DFT results

When In<sub>5</sub>GaP<sub>4</sub>Sb<sub>2</sub> in C222, no. 21 is calculated with r2SCAN, the lattice constant a is 6.044 Å, the lattice constant b is 18.13 Å and the c is 6.042 Å.
When Zr<sub>3</sub>InC in C2/m, no. 12 is calculated with PET-MAD-S 1.6 (machine-learned potential), the bulk modulus B<sub>0</sub> is 106 GPa.
When ordered Mg<sub>0.5</sub>Zn<sub>0.5</sub>Pb<sub>3</sub>S<sub>4</sub> in P-1, no. 2 is calculated with r2SCAN, the computed electronic band gap is 0.95 eV.
We ran HSE06+D3(BJ) on a neutral Ga interstitial in In3GaTeSe3 in Pmn21 (32-atom cell) and found that its computed largest energy gap near the Fermi level is 1.124 eV and its computed E<sub>gap</sub> (HOMO-LUMO) is 0.000 eV.